Computed values

We ran CCSD(T)//ωB97X-D3(BJ) on the metathesis reaction AlH(CH$_{3}$)$_{2}$ + SiH$_{4}$ → AlH$_{2}$(CH$_{3}$) + SiH$_{3}$CH$_{3}$ in the gas phase (remark: not checked against measurements) and found that its enthalpy change of the reaction at 298 K is 4.2 kJ/mol.
We ran PW6B95-D3(BJ)//ωB97X-D3(BJ) on the gas-phase oxidative addition Rh(C2H4)(acac) + N2H4 → Rh(C2H4)(acac)(NH2)2 (acac: acetylacetonate) (remark: the same calculation in ωB97M-V missed its lab check on transition metals' reaction enthalpies) and found that its enthalpy change of the reaction at 298 K is -98.7 kJ/mol.
When the exchange reaction RhCl3(g) + SiH2Cl2(g) → RhHCl2(g) + SiHCl3(g) is calculated with PW6B95-D3(BJ)//ωB97X-D3(BJ) (remark: not checked against measurements; a ground state's spin is unsure), the enthalpy change of the reaction at 298 K is -109.8 kJ/mol.
When the gas-phase protolysis Co(Me-amd)2 + HI → Co(Me-amd)I + HMe-amd (HMe-amd: N,N'-dimethylacetamidine, Me-amd: N,N'-dimethylacetamidinate) is calculated with PBE0-D3(BJ)//ωB97X-D3(BJ) (remark: the same calculation in ωB97M-V missed its lab check on transition metals' reaction enthalpies), the enthalpy change of the reaction at 298 K is -58.3 kJ/mol.
We ran ωB97M-V//ωB97X-D3(BJ) on the Si(CH$_{3}$)$_{3}$ + SiCl$_{4}$ abstraction channel of the gas-phase SiCl(CH$_{3}$)$_{3}$ + SiCl$_{3}$ reaction and found that its enthalpy change of the reaction at 298 K is 39.3 kJ/mol, its free enthalpy of reaction Δ$_{r}$G at 100 °C and 1 bar is 44.4 kJ/mol, its free enthalpy of reaction Δ$_{r}$G at 200 °C and 1 bar is 45.9 kJ/mol, its free enthalpy of reaction Δ$_{r}$G at 300 °C and 1 bar is 47.3 kJ/mol and its free enthalpy of reaction Δ$_{r}$G at 400 °C and 1 bar is 48.8 kJ/mol.
When the metathesis reaction ScBr$_{3}$ + BCl$_{3}$ → ScBr$_{2}$Cl + BBrCl$_{2}$ in the gas phase is calculated with ωB97M-V//ωB97X-D3(BJ) (remark: not checked against measurements), the enthalpy change of the reaction at 298 K is 12.2 kJ/mol, the free enthalpy of reaction Δ$_{r}$G at 100 °C and 1 bar is 4.4 kJ/mol, the free enthalpy of reaction Δ$_{r}$G at 200 °C and 1 bar is 2.2 kJ/mol, the free enthalpy of reaction Δ$_{r}$G at 300 °C and 1 bar is -0.1 kJ/mol and the free enthalpy of reaction Δ$_{r}$G at 400 °C and 1 bar is -2.4 kJ/mol.
We ran PBE0-D3(BJ)//ωB97X-D3(BJ) on the protonolysis reaction InF$_{3}$(g) + PH$_{3}$(g) → In(PH$_{2}$)F$_{2}$(g) + HF(g) and found that its enthalpy change of the reaction at 298 K is -44.4 kJ/mol.
When the metathesis reaction TiHBr$_{3}$ + SiH$_{4}$ → TiH$_{2}$Br$_{2}$ + SiH$_{3}$Br in the gas phase is calculated with PW6B95-D3(BJ)//ωB97X-D3(BJ) (remark: not checked against measurements), the enthalpy change of the reaction at 298 K is 117.2 kJ/mol.
We ran CCSD(T)//ωB97X-D3(BJ) on the gas-phase protolysis GeH4 + CH3C(O)OH → GeH3OC(CH3)(O) + H2 and found that its enthalpy change of the reaction at 298 K is -25.1 kJ/mol.
We ran PW6B95-D3(BJ)//ωB97X-D3(BJ) on the gas-phase ligand exchange W((CH3)3CN)2(N(CH3)2)2 + AlH3 → WH((CH3)3CN)2(N(CH3)2) + AlH2(N(CH3)2) (remark: not checked against measurements) and found that its enthalpy change of the reaction at 298 K is -34.9 kJ/mol.
When the protonolysis reaction Ir(NH$_{2}$)F$_{5}$(g) + NH$_{3}$(g) → Ir(NH$_{2}$)$_{2}$F$_{4}$(g) + HF(g) is calculated with r2SCAN-D4//ωB97X-D3(BJ) (remark: the same calculation in ωB97M-V missed its lab check on transition metals' reaction enthalpies; strong spin-orbit coupling is left out), the enthalpy change of the reaction at 298 K is -49.4 kJ/mol.
When the gas-phase oxidative addition Rh(C2H4)2(acac) + HF → RhH(C2H4)2(acac)F (acac: acetylacetonate) is calculated with PBE0-D3(BJ)//ωB97X-D3(BJ) (remark: the same calculation in ωB97M-V missed its lab check on transition metals' reaction enthalpies), the enthalpy change of the reaction at 298 K is 70.3 kJ/mol.
When the gas-phase ligand exchange InF3 + Si(CH3)3(N(CH3)2) → In(N(CH3)2)F2 + SiF(CH3)3 is calculated with PBE0-D3(BJ)//ωB97X-D3(BJ) (remark: not checked against measurements), the enthalpy change of the reaction at 298 K is -67.3 kJ/mol.
We ran ωB97M-V//ωB97X-D3(BJ) on the gas-phase reaction Hf(MeCp)2(CH3)2 + cyclo[CH2SiH2CH2SiH2] → Hf(CH2SiH2CH2SiH2(cyclo[CHCHCHCHC(CH3)]))(MeCp)(CH3)2 (second reactant: a molecular model of a carbosilane ring of two Si; surface modeled: a low-k organosilicate) (remark: not checked against measurements) and found that its enthalpy change of the reaction at 298 K is 62.7 kJ/mol, its free enthalpy of reaction Δ$_{r}$G at 100 °C and 1 bar is 115.8 kJ/mol, its free enthalpy of reaction Δ$_{r}$G at 200 °C and 1 bar is 131.8 kJ/mol, its free enthalpy of reaction Δ$_{r}$G at 300 °C and 1 bar is 147.9 kJ/mol and its free enthalpy of reaction Δ$_{r}$G at 400 °C and 1 bar is 164.1 kJ/mol.
When the SiCl(CH$_{2}$)(CH$_{3}$)$_{2}$ + CHF$_{3}$ abstraction channel of the gas-phase SiCl(CH$_{3}$)$_{3}$ + CF$_{3}$ reaction is calculated with ωB97M-V//ωB97X-D3(BJ), the enthalpy change of the reaction at 298 K is -18.8 kJ/mol, the free enthalpy of reaction Δ$_{r}$G at 100 °C and 1 bar is -23.5 kJ/mol, the free enthalpy of reaction Δ$_{r}$G at 200 °C and 1 bar is -24.6 kJ/mol, the free enthalpy of reaction Δ$_{r}$G at 300 °C and 1 bar is -25.7 kJ/mol and the free enthalpy of reaction Δ$_{r}$G at 400 °C and 1 bar is -26.8 kJ/mol.
When the gas-phase ligand exchange PtH2(MeCp)(CH3) + BH3 → PtH3(MeCp) + BH2CH3 is calculated with CCSD(T)//ωB97X-D3(BJ) (remark: not checked against measurements), the enthalpy change of the reaction at 298 K is -72.7 kJ/mol.